Computed values

We ran r2SCAN meta-GGA on P bound to the Si vacancy in cubic trimolybdenum silicide (Mo₃Si) [#223] (P in 12-fold Mo coordination) and found that its minimum P-Mo distance is 2.73 Å and its P–vacancy distance (vacancy on the nearest ideal Si site) is 0.00 Å.